Q: What does r2SCAN+rVV10 give for the reaction AsH3(g) → AsH2* + H* (dissociative adsorption) at the two atoms of the upper terrace's last dimer (bare Si and bare Si) on bare Si(001)-(2×1) surface with rebonded SB steps (periodic surface cell, 4.73 nm²) (remark: not checked against measurements; the steps were kept buckled, though a level form with spins is lower in some methods)?
A: The adsorption energy before reaction (negative if bound) is -0.78 eV and the reaction energy (from the separated reactants to the product) is -2.38 eV.

Q: What does rev-vdW-DF2//r2SCAN+rVV10 give for the etch step (*O)3SiF + CHF3(g) → (*O)2SiF2 + *OCHF2 (CHF3 breaking the Si-O back bond) on a-SiO2 with 4.1 surface OH sites per nm² (fourfold-coordinated Si, initially 1.58 Å from F and 1.60/1.61/1.63 Å from its O neighbors, 1.63 Å bond dissociates, 1.45 nm² simulation cell) (remark: not checked against measurements; one patch of a glass that a learned potential made; one site of one small amorphous model; the reference surface relaxed to a lower form; the surface is metastable, as it has a lower form)?
A: The adsorption energy before reaction (negative if bound) is -0.31 eV and the reaction energy (from the separated reactants to the product) is -1.36 eV.